DFT results

| Formula | System | Method | Remark | Result |
|---|---|---|---|---|
| isolated system of one neutral sodium atom and one neutral technetium atom | spin-polarized (unrestricted), lowest state found | scalar-relativistic ωB97M-V | unlike r2SCAN's | net number of unpaired electrons at 0.2 Å 2 |
| isolated system of one neutral vanadium atom and one neutral barium atom | spin-polarized (unrestricted), lowest state found | scalar-relativistic MP2 | less sure, as one determinant describes the pair poorly; unlike r2SCAN's | net number of unpaired electrons at 1.4 Å 1; net number of unpaired electrons at 2 Å 1 |
| isolated system of one neutral boron atom and one neutral cobalt atom | spin-polarized (unrestricted), lowest state found | scalar-relativistic Hartree-Fock | unlike r2SCAN's | net number of unpaired electrons at 0.25 Å 2; net number of unpaired electrons at 0.3 Å 2; net number of unpaired electrons at 0.35 Å 2; net number of unpaired electrons at 0.7 Å 2; net number of unpaired electrons at 0.9 Å 2; net number of unpaired electrons at 1 Å 2 |
| isolated system of one neutral neon atom and one neutral nickel atom | spin-polarized (unrestricted), lowest state found | scalar-relativistic PBE0 | unlike r2SCAN's | net number of unpaired electrons at 1.6 Å 0.00 |
| isolated system of one neutral arsenic atom and one neutral selenium atom | spin-polarized (unrestricted), lowest state found | scalar-relativistic r2SCAN | - | net number of unpaired electrons at 0.6 Å 3; net number of unpaired electrons at 0.7 Å 1; net number of unpaired electrons at 0.8 Å 1; net number of unpaired electrons at 0.9 Å 1; net number of unpaired electrons at 1 Å 1; net number of unpaired electrons at 1.1 Å 1 |
| an isolated pair of neutral V and Te atoms | lowest electronic state found, spin-unrestricted | scalar-relativistic CCSD(T) | unlike r2SCAN's | net number of unpaired electrons at 1.4 Å 3 |
| an isolated pair of neutral P and Ar atoms | lowest electronic state found, spin-unrestricted | scalar-relativistic r2SCAN | - | net number of unpaired electrons at 1.6 Å 1; net number of unpaired electrons at 1.8 Å 1; net number of unpaired electrons at 2 Å 1; net number of unpaired electrons at 2.2 Å 1; net number of unpaired electrons at 2.4 Å 3; net number of unpaired electrons at 2.6 Å 3 |
| isolated system of one neutral beryllium atom and one neutral zinc atom | spin-polarized (unrestricted), lowest state found | scalar-relativistic r2SCAN | spin-contaminated, so the true ground state's may differ | net number of unpaired electrons at 1.8 Å 0.00; net number of unpaired electrons at 2 Å 0.00; net number of unpaired electrons at 2.2 Å 0.00 |